r2SCAN+SOC gives the (11-20) PbZr<sub>2</sub>C surface (P6<sub>3</sub>/mmc, No. 194) (6.7 Å thick layer) (remark: doubtful: it includes the strain energy of another functional's geometry) a surface energy σ of 1.8 J/m2.

WC gives a (11-20)-oriented film of NiCoFe<sub>3</sub> (thickness ≈ 7 Å) (remark: not the ground state) a vacuum work function of 3.8 eV.

DFT (r2SCAN) predicts that Al substituting for Ge in MnCo2Ge (Fm-3m) (1 in 8) has a ΔE<sub>sub</sub> of -0.5 eV.

hybrid DFT (HSE06) gives TiCsSeS<sub>2</sub> (P-1, No. 2) a computed smallest direct gap of 1.826 eV and a directionally averaged hole effective mass (harmonic mean) of 1.262 m_0.

DFT (PBEsol) gives Ta<sub>Ti</sub> (14-fold site) in Mn<sub>4</sub>NbTi<sub>3</sub> (Pmmm, No. 47) (1 in every 12 substituted) a ΔE<sub>sub</sub> of -0.1 eV.

r2SCAN+D3(BJ) predicts that neutral V<sub>S</sub> (site 3 of 7) in W<sub>3</sub>NbS<sub>7</sub>Se (P3m1, No. 156) (36-site supercell) has an average outward displacement of the defect's nearest neighbors of -0.033 Å and a max. displacement of host atoms of 0.057 Å.

hybrid DFT (HSE06) predicts that Zn<sub>14</sub>AgHf (Amm2, No. 38) has a N(E) within ~0.4 eV of E<sub>F</sub> of 0.245 states/eV per atom.

DFT (LDA) gives Zr<sub>6</sub>BI<sub>12</sub> (R-3, No. 148) (remark: doubtful: the average over energy may be far from the value at the Fermi level itself, and can even change the other way) a N(E) within ~0.4 eV of E<sub>F</sub> of 0.188 states/eV per atom.

r2SCAN+SOC predicts that Be substituting for Ru in B2 RuAl (Pm-3m) (1 in 16) has a N(E) within ~0.4 eV of E<sub>F</sub> of 0.635 states/eV per atom.

hybrid DFT (HSE06) gives HgZnBeCdTe<sub>4</sub> (I-4, No. 82) an atomic volume of 30 Å³/atom.

DFT (LDA) predicts that neutral V<sub>As</sub> (site 2 of 5) in Ga<sub>7</sub>PAs<sub>5</sub>Sb (Cm, No. 8) (42-atom simulation cell, with respect to the elemental phases) (remark: doubtful: it includes the strain energy of another functional's geometry) has a ΔE<sub>f</sub> of 3.4 eV.

optB88-vdW gives InSb<sub>2</sub>O<sub>4</sub>Br (P4/mmm, No. 123) an atomic volume of 17 Å³/atom.